Simulation summary

Q: What does DD-PBE0 on HSE06 geometries give for a Si dopant on an Al site neighboring a Hf dopant on an Al site in theta-alumina (charge +1, spin 1/2, on the Al site with 4 O at a mean 1.77 Å and the Al site with 6 O at a mean 1.93 Å, about Cs symmetry, nucleus: Si with 4 O at 1.63 to 1.66 Å, part of the defect, 3.23 Å from the atom with the most spin) (remark: this charge is never the stable one; the isotropic part lacks core polarization)?
A: The isotropic ²⁹Si hyperfine coupling a is -4.57 MHz and the axial ²⁹Si hyperfine coupling b (A∥ = a + 2b) is -0.31 MHz.

Task: estimate the PBEsol on HSE06 geometries result for Na at an interstitial site neighboring a substitutional Zn dopant in c-silicon (charge 0, spin 1/2, about Cs symmetry, nucleus: Si with 3 Si at 2.33 to 2.41 Å, 1 Zn at 2.71 Å and 1 Na at 2.77 Å, with the most spin) (remark: probably depends on the cell's size; the isotropic part lacks core polarization).
Answer: isotropic ²⁹Si hyperfine coupling a -69.1 MHz and axial ²⁹Si hyperfine coupling b (A∥ = a + 2b) -24.2 MHz